crystal & functional & C-C distance in the transition state (breaking bond) [Å] & magnitude of the transition state's imaginary frequency (rigid slab) [cm-1] & net Bader charge on the adsorbate in the transition state [e] & zero-point correction to the forward barrier [eV] \\
\hline
step with initial state cyclo[C(CHC)CH(O)CHCCH]* and final state CHCCHCH(O)CCHC* on Rh (100) & rev-vdW-DF2 & 1.93 & 517 & -1.15 & -0.05 \\